DFT results

ωB97M-V/SMD//B3LYP-D4 run on the intermediate in the aqueous cleavage of the Ge-O bond of Ge(OH)3-OGe(OH)3 (a cluster model of GeO2) by OH⁻, 3 further explicit waters, etchant at 1 mol/L, associative path; at this point: adduct finished: Ge-O Wiberg bond order (bond to the leaving group) = 0.53, intrinsic atomic orbital charge on the central Ge = 1.71 e, intrinsic atomic orbital charge on the leaving O = -0.94 e
HSE06 run on an interstitial O2 molecule in amorphous In-Ga-Zn oxide (In:Ga:Zn = 2:1:2), at a site beside a void where it rests at charge 0 as a triplet O2 molecule, with O bonded to Zn at 2.36 Å, and O bonded to no metal (remark: a learned potential made the glass; not checked against measurements, and a related check on crystals missed; one site in one model) finished: effective correlation energy U = 0.19 eV
r2SCAN ΔSCF on HSE06 geometries run on a-Al₂O₃/a-InGaZnO₄ stack, Ga atom (bonded to 4 O at 1.81 to 1.92 Å; 3.4 Å into the amorphous InGaZnO4 from the interface) in a stack (remark: atoms' shifts narrowly missed their lab check; one small model of the interface) finished: core-level Ga 2p binding-energy shift (relative to the mean line inside the amorphous InGaZnO4) = -0.16 eV
CCSD(T)//ωB97X-D3(BJ) run on dissociative electron capture by gaseous WClBr₂ to give WBr₂⁻ and atomic chlorine (remark: not checked against measurements; a ground state's spin is unsure) finished: thermochemical threshold energy at 0 K = 2.27 eV
LAK on r2SCAN geometries run on amorphous InGaZnO4 (cooled at 3 K/ps), O atom (neighbours Zn at 1.94 Å (which has 4 O), Zn at 1.96 Å (5 O), In at 2.30 Å (5 O); 2.32 Å from the defect) at interstitial H (charge 0; as H on metal; nearest metals Zn at 1.8 Å, Zn at 1.9 Å, Ga at 2.5 Å, Zn at 2.8 Å and Ga at 3.2 Å) (remark: a learned potential made the glass; the structure isn't a minimum in HSE06; this form is never the stable one in HSE06) finished: net s spin on the atom (in its PAW sphere) = 0.006 electrons, net p spin on the atom (in its PAW sphere) = 0.178 electrons
harmonic transition-state theory on optB88-vdW//rev-vdW-DF2 run on step in which adsorbed CH₂C(O)O and adsorbed O react to give adsorbed CHC(O)O and adsorbed OH on Ru(101̄5) (remark: the same calculation in rev-vdW-DF2 missed its lab check on barriers) finished: log10 of the forward rate constant in s⁻¹ (200 °C, per site at unit coverages) = -2.7, log10 of the forward rate constant in s⁻¹ (300 °C, per site at unit coverages) = 0.1, log10 of the forward rate constant in s⁻¹ (400 °C, per site at unit coverages) = 2.1, log10 of the backward rate constant in s⁻¹ (300 °C, per site at unit coverages) = 3.3
ωB97M-V//ωB97X-D3(BJ) run on gaseous SnHMe2, name: hydridodimethyltin finished: Sn 5p share of the orbital emptied by vertical ionization = 65 %, Sn 5s share of the orbital emptied by vertical ionization = 13 %, C 2p share of the orbital emptied by vertical ionization = 10 %, H 1s share of the orbital emptied by vertical ionization = 8 %, root-mean-square radius of the orbital emptied by vertical ionization = 1.8 Å
ωB97X-D3(BJ) run on gaseous WCl5(OH2), name: aquapentachlorotungsten finished: shortest W-Cl distance (center to ligand) = 2.233 Å, longest W-Cl distance (center to ligand) = 2.317 Å, W-O distance = 2.256 Å, smallest Cl-W-Cl angle = 89 degrees, largest Cl-W-Cl angle = 171 degrees, smallest Cl-W-O angle = 80 degrees
r²SCAN run on SnO2 (P42/mnm) with W on 6.25% of the Sn sites (1.7×10²¹ cm⁻³), periodic array of neutral dopants, at the undoped r2SCAN lattice, no spin-orbit coupling (remark: not checked against measurements; dopant states pin the Fermi level, so the carrier count is an estimate) finished: Fermi level above the conduction band edge = 1.039 eV
r²SCAN run on β-gallium(III) oxide, point defect W_Ga, energetically preferred configuration in each charge state (remark: the supercell may bias an open shell's anisotropy; not checked against measurements) finished: slope of the formation energy with tensile biaxial strain in the (001) plane (charge +2, Fermi level at the valence band top) = -71 meV/%, slope of the formation energy with tensile strain under uniaxial stress along [100] (charge +2, Fermi level at the valence band top) = 23 meV/%
r2SCAN+rVV10 run on Rh_4 cluster on the clean m-HfO₂(1̄11) surface, lowest-energy flat-lying configuration finished: shortest Rh-Rh distance within the cluster = 2.33 Å, shortest distance to a surface O atom = 2.12 Å, net Bader charge on the cluster = 0.14 e, net Hirshfeld spin moment on the cluster = 3.8 μB, adhesion energy against the free cluster frozen in this shape (positive if bound) = 5.66 eV
r2SCAN-D4//ωB97X-D3(BJ) run on dissociative ionization of gas-phase InH₃(AsH₃) by electron impact to give InH₂(AsH₃)⁺ + H + 2e⁻ (remark: not checked against measurements) finished: thermochemical threshold energy at 0 K = 8.96 eV